[HSE] PtPd3P (space group C2/m) (remark: doubtful: it includes the strain energy of another functional's geometry): formation enthalpy = -0.54 eV/atom
[r²SCAN+rVV10] Cs3RbSc4S8 (space group R3m): formation enthalpy = -2.07 eV/atom
[MACE-MPA-0 (machine-learned potential)] Hf4Zr3TiO4 (space group Cm): formation enthalpy = -1.79 eV/atom
[r²SCAN] HfTiN2 (space group P63/mmc): formation enthalpy = -1.88 eV/atom
[GGA-PBEsol] W3Ag2 (space group C2/m): formation enthalpy = 0.59 eV/atom
[MACE-MPA-0 (machine-learned potential)] Hf2Ti2C3N (space group R-3m): formation enthalpy = -1.12 eV/atom
[GGA-PBEsol] CuMn2GeO6 (space group R3): formation enthalpy = -1.47 eV/atom
[r²SCAN] CaNi2Ga2 (space group I4/mmm): formation enthalpy = -0.39 eV/atom
[HSE] Ag13In2 (space group P-1) (remark: doubtful: it includes the strain energy of another functional's geometry): formation enthalpy = -0.04 eV/atom
[LDA] Rb2InGaAs2O (space group Cm) (remark: doubtful: it includes the strain energy of another functional's geometry): formation enthalpy = -0.85 eV/atom
[SevenNet-0 (machine-learned potential)] SrPtCuAl5 (space group Imm2): formation enthalpy = -0.55 eV/atom
[GGA-PBEsol] MgCdZn2S4 (space group P3m1): formation enthalpy = -0.89 eV/atom
[GGA-PBEsol] Y4Mg6SiGe3 (space group P1): formation enthalpy = -0.52 eV/atom
[HSE] Ca2Mg2Cu (space group R-3m) (remark: doubtful: it includes the strain energy of another functional's geometry): formation enthalpy = -0.04 eV/atom
[r²SCAN] Y2AgSe (space group Cmcm): formation enthalpy = -1.20 eV/atom
[rev-vdW-DF2] CaMg2Cu2 (space group C2/m) (remark: doubtful: it includes the strain energy of another functional's geometry): formation enthalpy = -0.11 eV/atom
[r²SCAN] CsKNH5 (space group Cm): formation enthalpy = -0.28 eV/atom
[r²SCAN+D3(BJ)] BiInSb2Te6 (space group Pm), nanosheet, layer number N = 1: formation enthalpy = -0.16 eV/atom
[GGA-PBEsol] Sc2Pd2Ag (space group P4/mbm): formation enthalpy = -0.69 eV/atom
[PET-OMat-S (machine-learned potential)] In5Al2N3As4 (space group R3m): formation enthalpy = -0.03 eV/atom
[GGA-PBEsol] La3Pt2NiZnSn2 (space group Amm2): formation enthalpy = -0.88 eV/atom
[PBEsol+SOC] BaAgSn (space group P4/nmm): formation enthalpy = -0.49 eV/atom
[MACE-MPA-0 (machine-learned potential)] SnGe2S3 (space group P21/m) (remark: doubtful: it relaxed to a cell whose proportions differ from the given one's by over 8%): formation enthalpy = -0.30 eV/atom
[PET-OMat-S (machine-learned potential)] Nb5B2P (space group I4/mcm): formation enthalpy = -0.74 eV/atom
[PET-OMat-S (machine-learned potential)] CrIr2Rh (space group I4/mmm): formation enthalpy = -0.14 eV/atom
[r²SCAN] Pt2NiCu9 (space group P-3m1): formation enthalpy = -0.08 eV/atom
[SevenNet-0 (machine-learned potential)] Pt4SeS3O16 (space group Imm2) (remark: doubtful: it relaxed to a cell whose proportions differ from the given one's by over 8%): formation enthalpy = -0.63 eV/atom
[r²SCAN] Fe2Hf3Si4 (space group C2/m): formation enthalpy = -0.62 eV/atom
[TM] Ca5Au4In (space group P4/mmm) (remark: doubtful: it includes the strain energy of another functional's geometry): formation enthalpy = -0.58 eV/atom
[r²SCAN] TaW5Mo4 (space group P4/mmm): formation enthalpy = -0.04 eV/atom
[GGA-PBEsol] Ti4In (space group Immm): formation enthalpy = -0.10 eV/atom
[r²SCAN+D4] In3SbTe6 (space group Pm) (remark: doubtful: it includes the strain energy of another functional's geometry): formation enthalpy = -0.33 eV/atom